DFT results

Q: What does r2SCAN give for Nb4MgO10 [P1]?
A: The elastic constant (C11) is 275 GPa, the elastic constant (C12) is 123 GPa, the elastic constant (C13) is 115 GPa, the elastic constant (C22) is 278 GPa, the elastic constant (C23) is 99.1 GPa and the elastic constant (C33) is 243 GPa.

Task: estimate the r2SCAN+rVV10 result for C6H16Cl2P2Sn [P-1].
Answer: elastic constant (C11) 20.2 GPa, elastic constant (C12) 7.2 GPa, elastic constant (C13) 11.7 GPa, elastic constant (C22) 22.5 GPa, elastic constant (C23) 8.5 GPa and elastic constant (C33) 21.6 GPa

Task: estimate the r2SCAN result for eta2-AlCu.
Answer: elastic constant (C11) 215 GPa, elastic constant (C12) 66.7 GPa, elastic constant (C13) 79.7 GPa, elastic constant (C22) 254 GPa, elastic constant (C23) 77.0 GPa and elastic constant (C33) 235 GPa

Q: What does r2SCAN give for Cu2Co3Y [P6/mmm]?
A: The elastic constant (C11) is 215 GPa, the elastic constant (C12) is 99.7 GPa, the elastic constant (C13) is 79.4 GPa, the elastic constant (C33) is 203 GPa and the elastic constant (C44) is 49.7 GPa.

Task: estimate the r2SCAN result for SrBa3Te2O9 [P-3m1].
Answer: elastic constant (C11) 183 GPa, elastic constant (C12) 75.5 GPa, elastic constant (C13) 73.3 GPa, elastic constant (C33) 138 GPa, elastic constant (C44) 70.7 GPa and elastic constant (C14) -18.1 GPa

Task: estimate the r2SCAN+rVV10 result for C4H5LiO2 [C2/c].
Answer: elastic constant (C46) 2.2 GPa

Task: estimate the r2SCAN result for Pt4FeNb [C2/m].
Answer: elastic constant (C11) 394 GPa, elastic constant (C12) 200 GPa, elastic constant (C13) 164 GPa, elastic constant (C22) 355 GPa, elastic constant (C23) 157 GPa and elastic constant (C33) 424 GPa

Task: estimate the r2SCAN+rVV10 result for CrAuTe2 [R-3m].
Answer: elastic constant (C11) 69.5 GPa, elastic constant (C12) 25.5 GPa, elastic constant (C13) 40.8 GPa, elastic constant (C33) 220 GPa, elastic constant (C44) 4.3 GPa and elastic constant (C14) 1.8 GPa

Q: What does r2SCAN give for Sc5Co2PtIn2 [P4/mbm]?
A: The elastic constant (C11) is 116 GPa, the elastic constant (C12) is 87.7 GPa, the elastic constant (C13) is 67.5 GPa, the elastic constant (C33) is 154 GPa, the elastic constant (C44) is 50.6 GPa and the elastic constant (C66) is 37.8 GPa.

Q: What does r2SCAN give for ZnIr3Mo2 [P4/mmm]?
A: The elastic constant (C11) is 557 GPa, the elastic constant (C12) is 111 GPa, the elastic constant (C13) is 211 GPa, the elastic constant (C33) is 389 GPa, the elastic constant (C44) is 180 GPa and the elastic constant (C66) is 112 GPa.

Q: What does r2SCAN give for KNaSO4 [P3m1]?
A: The elastic constant (C11) is 68.6 GPa, the elastic constant (C12) is 33.5 GPa, the elastic constant (C13) is 21.9 GPa, the elastic constant (C33) is 71.4 GPa, the elastic constant (C44) is 23.1 GPa and the elastic constant (C14) is -3.8 GPa.

Q: What does r2SCAN+rVV10 give for VAg3Se3S [R3m]?
A: The elastic constant (C11) is 33.2 GPa, the elastic constant (C12) is 16.5 GPa, the elastic constant (C13) is 22.3 GPa, the elastic constant (C33) is 35.8 GPa, the elastic constant (C44) is 12.8 GPa and the elastic constant (C14) is 5.6 GPa.